Calculated properties

Task: estimate the DFT-PBEsol result for a perovskite SrTiO3 supercell of 8 formula units with 2 Ti replaced by Er and 1 O removed (minimum-energy configuration among those sampled, fully optimized, P1 symmetry, a ≤ b ≤ c in pseudocubic notation) (remark: the same calculation in r2SCAN+rVV10 missed its lab check; the cell is polar, so this may be a frozen ferroelectric's response; omits the quantum motion that keeps real SrTiO3 non-polar).
Answer: polar soft-mode frequency ωSM along a 220 1/cm, ω_soft (E ∥ b) 154 1/cm, frequency of the soft mode polarized along c 72 1/cm, ratio of the soft-mode dielectric strength to the ionic permittivity along a 0.12, proportion of the ionic dielectric response along b arising from the soft phonon 0.14 and proportion of the ionic dielectric response along c arising from the soft phonon 0.11